formula & symmetry & case & functional & lattice constant a [Å] & mean distance from the doped site to its 12 nearest neighbours [Å] & change in volume per atom [%] \\
\hline
Ti2Ni & Fd-3m, No. 227 & Pt on the Ni site, 1/8 substitution & r2SCAN & 11.31 & 2.758 & 1.766 \\